Simulation summary

With HISS, we obtain for a Si dangling bond (backed by three C) with added H near the interface of nitrided SiO2 on the polar faces of 4H-SiC (0.7 Å into the 4H-SiC from interface 1, the Si face, (0001), of 4H-SiC against nitrided SiO2) (remark: one site in one model; shallow levels aren't counted; a lower structure may be missing) a charge state stable throughout the bandgap of 4H-SiC of 0.00 e.